DFT results

## Gd-doped tetragonal (P42/nmc) Hf0.5Zr0.5O2 with Gd on 6.25% of cation sites and compensating vacancies on 1.56% of O sites, cell and ions relaxed to zero stress, single Hf15Zr15Gd2O63 SQS cell
r2SCAN+rVV10 results
remark: the tetragonal cell is distorted, and is tetragonal only on average; the atoms moved further after the cell was relaxed, which leaves some stress
density (ρ): 8.288 g/cm3

## wurtzite-type Al0.75Sc0.25N with gadolinium substituted on 8.33% of the cation sites, cell and ions relaxed to zero stress, single Al32Sc12Gd4N48 SQS cell
DFT-HSE06 results
static dielectric constant in the c-plane, strain-clamped: 9.62
static relative permittivity ε_r along c at constant strain: 13.22

## the reaction BH3* → BH2* + H* on Mo(110) precovered with 5.3 Cl per nm², 1.12 nm² cell
harmonic transition-state theory on RPBE//rev-vdW-DF2 results
decadic logarithm of the forward rate coefficient in s⁻¹ at 200 °C: 12.0
decadic logarithm of the forward rate coefficient in s⁻¹ at 300 °C: 12.3
decadic logarithm of the forward rate coefficient in s⁻¹ at 400 °C: 12.5

## W (wolfram) (#229), O bound to a monovacancy, relative to the vacancy-free host, O adjacent to 5 W, H2O as O source and H2 as by-product
r2SCAN+rVV10 on rescaled r2SCAN geometries results
remark: not checked against measurements
solution energy E_sol excluding zero-point energy: 3.60 eV
ΔE_sol (with r2SCAN ZPE correction): 3.36 eV

## AlN (wurtzite), Hf content 6.25% of cation sites, compensating cation vacancies 2.08% of cation sites, (0001) film, +1% biaxial strain, one Al44Hf3N48 SQS
r2SCAN+rVV10 results
mean basal-plane Born effective charge of Al (⊥ c): 2.56 e
mean Born dynamical charge of Al along [0001] or [001] (c axis): 2.72 e
mean basal-plane Born effective charge of Hf (⊥ c): 3.46 e
mean Born dynamical charge of Hf along [0001] or [001] (c axis): 4.05 e
mean basal-plane Born effective charge of N (⊥ c): -2.57 e
mean Born dynamical charge of N along [0001] or [001] (c axis): -2.75 e

## Hf0.5Zr0.5O2:Ca (Pca2₁, 3.12% cation-site substitution, 1.56% of O sites vacant for charge balance), (001) film, 0% biaxial strain, one Zr16Hf15CaO63 SQS
DFT-r2SCAN results
remark: not checked against measurements
a-axis lattice constant: 5.269 Å
b lattice parameter: 5.056 Å
c-axis lattice parameter: 5.098 Å

## amorphous indium-gallium oxide (1:5 In:Ga), Ga atom (bonded to 4 O; 2.98 Å from the defect) at interstitial H (charge -1; as a hydroxyl; nearest metals Ga at 2.3 Å, Ga at 2.4 Å, In at 2.6 Å, Ga at 2.8 Å and Ga at 3.0 Å)
DFT-r2SCAN results
remark: such values missed their lab check; a learned potential made the glass; metals trap two of the electrons, and in HSE06 such forms are almost never as stable as charge +1
⁷¹Ga quadrupole coupling C_Q (eQV_zz/h): 11.6 MHz
EFG asymmetry parameter η: 0.16

## a-Ga2O3, O atom (bonded to 3 Ga at 1.86 to 1.90 Å), no defects, quench #4
HSE06 on r2SCAN geometries results
remark: such values missed their lab check; a learned potential made the glass
¹⁷O QCC (C_Q): 6.30 MHz